Q: What does DFT-r2SCAN give for interstitial Ru in alpha-Al2O3 [R-3c] (net spin 2 μB at charge 0 and 1 μB at charge -1) (remark: the spin is unsure; a lower electronic state was found; one charge is never the lowest (negative U); such energies were too low in their lab check)?
A: The vertical optical transition energy for electron ionization at q = -1 is 3.66 eV and the vertical PL energy, valence band hole captured by the defect at q = -1 is 3.49 eV.

Q: What does HISS give for H_i in a melt-quenched a-InGaZnO4 model, dT/dt = -3 K/ps during the quench (structure 2, 168 atoms per cell) (remark: a learned potential made the glass; not checked against measurements)?
A: The (+1/-1) transition level below the conduction band minimum (most stable site for each charge state, hydride only for charge -1) is -0.52 eV and the +1/-1 transition level depth below the conduction band edge, from the global-minimum site of each charge state is -0.42 eV.

Q: What does r2SCAN-D4//ωB97X-D3(BJ) give for the gas-phase silylation reaction Ti(CH3)Cl3 + Si2H6 → Ti(SiH3)(CH3)Cl2 + SiH3Cl (remark: not checked against measurements)?
A: The Δ_rH(298 K) is 108.7 kJ/mol.

Q: What does CCSD(T)//ωB97X-D3(BJ) give for the dissociative attachment of a free electron to AuCl(CO) (gas phase, products Au(CO)⁻ and Cl) (remark: not checked against measurements)?
A: The minimum energy thermochemically required for the reaction at 0 K is 2.78 eV.

Q: What does DFT-PBEsol give for La/Nb co-substituted Pca2₁ Hf0.5Zr0.5O2 (La on 12.5% of cation sites, Nb on 12.5% of cation sites) (zero pressure, single Hf12Zr12La4Nb4O64 SQS realization, uniform (no nucleation or domain walls) switching via Pbcm with through-plane O displacement past the cations) (remark: the same calculation in r2SCAN+rVV10 missed its lab check; real films switch at far lower fields)?
A: The intrinsic coercive field from the maximum slope of the switching path, forward is 13.1 MV/cm and the intrinsic switching field from the maximum slope of the energy path, backward is 13.2 MV/cm.

Task: estimate the r2SCAN+rVV10 result for the reaction Si-O + HCl → Si-Cl + H-O of one molecule with one Si-O bond in OSG (SiCOH) with one methyl group per Si atom (modeled as Si22C22O33H66) (minimum encountered when sampling such bonds) (remark: this method missed its lab check on reaction energies; the glass is a bond-switching model).
Answer: overall reaction energy from the free gas molecule and guest-free glass to the product (negative if downhill) -0.32 eV

Q: What does DFT-HSE06 give for CaZn2Al2 [I4/mmm] (remark: not checked against measurements)?
A: The ballistic-limit conductance per cross-sectional area, current crossing the (001) plane is 0.575 ×10¹⁵ S/m², the ballistic-limit conductance per cross-sectional area, current crossing the (100) plane is 0.637 ×10¹⁵ S/m², the ballistic-limit conductance per cross-sectional area, current crossing the (110) plane is 0.639 ×10¹⁵ S/m², the ballistic-limit conductance per cross-sectional area, current crossing the (101) plane is 0.663 ×10¹⁵ S/m², the ballistic-limit conductance per cross-sectional area, current crossing the (111) plane is 0.647 ×10¹⁵ S/m² and the mean ballistic G/A, averaged over all planes is 0.643 ×10¹⁵ S/m².

Q: What does rev-vdW-DF2 give for the reaction cyclo[C(CH3)CH2CH2CHCH]* → MeCpH* + H* on Sc/Si-terminated ScSi(010) (axes c < a < b) (MeCpH: 1-methylcyclopentadiene) (remark: this method missed its lab check; the program warned about an electronic state; the barrier may be too low, as DFT didn't follow the whole path)?
A: The E_a from the adsorbed reactant is 0.77 eV.